DFT results

| Formula | System | Functional | Remark | Result |
|---|---|---|---|---|
| W(110) (clean surface) | trichloro(cyclopentadienyl)hafnium adsorbed on a full inhibitor layer of aniline (bound by aniline → C6H6N* + ½ H2; 2.7 per nm²), less one molecule per cell,, in-plane cell area 1.48 nm², pressure of the gas 10 Pa | transition-state theory on optB88-vdW//r2SCAN+rVV10 | not checked against measurements; with estimated vibrations | log10 of the equilibrium fractional coverage by the intact molecule, ignoring reactions (250 °C) -0.8 |
| amorphous SiO2 with 4.1 OH per nm² | MoO2Cl2 adsorbed on a full inhibitor layer of phenylphosphonic acid (bound by PhPO3H2 + OH* → PC6H6O3* + H2O; 3.4 per nm²), less one molecule per cell,, 1.45 nm² cell, gas at 10 Pa | transition-state theory on HSE06-D3(BJ)//r2SCAN+rVV10 | not checked against measurements; one patch of a glass that a learned potential made; the slab has a lower form; with estimated vibrations | log10 of the equilibrium fractional coverage by the intact molecule, ignoring reactions (400 °C) -2.6 |
| clean TiN(100) | Mo(CO)6 adsorbed on a full inhibitor layer of pivalic acid (bound by tBuCOOH → C5H9O2* + ½ H2; 3.9 per nm²), in-plane cell area 1.78 nm², pressure of the gas 10 Pa | transition-state theory on rev-vdW-DF2//r2SCAN+rVV10 | not checked against measurements; its electronic state is in doubt; the reference layer relaxed to a lower form; with estimated vibrations | log10 of the equilibrium fractional coverage by the intact molecule, ignoring reactions (250 °C) -10.2 |
| non-crystalline HfO2 with 6.7 surface OH groups per square nanometer | HfCl4 adsorbed on a full inhibitor layer of benzoic acid (bound by PhCOOH + OH* → C7H5O2* + H2O; 5.0 per nm²), in-plane cell area 1.19 nm², pressure of the gas 10 Pa | transition-state theory on ωB97M-V//r2SCAN+rVV10 | not checked against measurements; one patch of a glass that a learned potential made; with estimated vibrations | log10 of the equilibrium fractional coverage by the intact molecule, ignoring reactions (250 °C) -8.7 |
| Ru(0001) (clean surface) | tetrakis(dimethylamido)hafnium adsorbed on a full inhibitor layer of p-toluidine (bound by toluidine → C7H8N* + ½ H2; 1.9 per nm²), less one molecule per cell,, in-plane cell area 1.57 nm², pressure of the gas 10 Pa | transition-state theory on rev-vdW-DF2//r2SCAN+rVV10 | not checked against measurements; with estimated vibrations | log10 of the equilibrium fractional coverage by the intact molecule, ignoring reactions (250 °C) -1.4 |